Computed values

Dy3S2Cl5 [Pnma]
functional: r2SCAN
specific isochoric heat capacity cv at T = 298 K: 0.321 J g⁻¹ K⁻¹

chalcopyrite ZnSnN2 [I-42d]
functional: r2SCAN
specific isochoric heat capacity cv at T = 298 K: 0.356 J g⁻¹ K⁻¹

PdNb2O6 [C2/c]
functional: r2SCAN
specific isochoric heat capacity cv at T = 298 K: 0.438 J g⁻¹ K⁻¹

La₃VO₅(OH)₃ [P2₁/m]
functional: r2SCAN+U
specific isochoric heat capacity cv at T = 298 K: 0.455 J g⁻¹ K⁻¹

Sr(VO)₂(PO₄)₂ [Fdd2]
functional: r2SCAN+U
specific isochoric heat capacity cv at T = 298 K: 0.605 J g⁻¹ K⁻¹

LiMnFeO₄ (lithium manganese iron oxide) [Imma]
functional: r2SCAN+U
specific isochoric heat capacity cv at T = 298 K: 0.696 J g⁻¹ K⁻¹

CN [Pnnm]
functional: r2SCAN
specific isochoric heat capacity cv at T = 298 K: 0.612 J g⁻¹ K⁻¹

MgFeGeO₄ [Imma]
functional: r2SCAN+U
specific isochoric heat capacity cv at T = 298 K: 0.596 J g⁻¹ K⁻¹

NiTi₂O₂(PO₄)₂ [P2₁/c]
functional: r2SCAN+U
specific isochoric heat capacity cv at T = 298 K: 0.656 J g⁻¹ K⁻¹

Cs₂H₂P₂O₇ [C2/c]
functional: r2SCAN
specific isochoric heat capacity cv at T = 298 K: 0.447 J g⁻¹ K⁻¹

Rb₄MnBr₆ (rubidium manganese bromide) [R3̄c]
functional: r2SCAN+U+rVV10
specific isochoric heat capacity cv at T = 298 K: 0.308 J g⁻¹ K⁻¹

strontium tetraphosphate [P1̄]
functional: r2SCAN
specific isochoric heat capacity cv at T = 298 K: 0.557 J g⁻¹ K⁻¹

Ga₂GeO₄F₂ [Pnma]
functional: r2SCAN
specific isochoric heat capacity cv at T = 298 K: 0.528 J g⁻¹ K⁻¹

C₅H₅ClCuN₂O₃ [C2/c]
functional: r2SCAN+rVV10
specific isochoric heat capacity cv at T = 298 K: 0.824 J g⁻¹ K⁻¹

BiB₂O₄(OH) [P3₁]
functional: r2SCAN
specific isochoric heat capacity cv at T = 298 K: 0.394 J g⁻¹ K⁻¹

potassium bismuth tungstate [C2/c]
functional: r2SCAN
specific isochoric heat capacity cv at T = 298 K: 0.310 J g⁻¹ K⁻¹

K₅Hf₂F₁₃ (potassium hafnium fluoride) [C2/m]
functional: r2SCAN
specific isochoric heat capacity cv at T = 298 K: 0.547 J g⁻¹ K⁻¹

MgV₂O₂F₈ [C2/m]
functional: r2SCAN+rVV10
specific isochoric heat capacity cv at T = 298 K: 0.805 J g⁻¹ K⁻¹

Ba2SrBi2 [P-3m1]
functional: r2SCAN+rVV10
specific isochoric heat capacity cv at T = 298 K: 0.158 J g⁻¹ K⁻¹

strontium iodide [Pnma]
functional: r2SCAN+rVV10
specific isochoric heat capacity cv at T = 298 K: 0.216 J g⁻¹ K⁻¹

ZnAl₄O₇ (zinc aluminum oxide) [C2/c]
functional: r2SCAN
specific isochoric heat capacity cv at T = 298 K: 0.693 J g⁻¹ K⁻¹

Sr₃SeS₂ [P3̄m1]
functional: r2SCAN+rVV10
specific isochoric heat capacity cv at T = 298 K: 0.352 J g⁻¹ K⁻¹

anti-CdCl2-type cesium monoxide
functional: r2SCAN+rVV10
specific isochoric heat capacity cv at T = 298 K: 0.256 J g⁻¹ K⁻¹

MgP2O6 [C2/c]
functional: r2SCAN
specific isochoric heat capacity cv at T = 298 K: 0.762 J g⁻¹ K⁻¹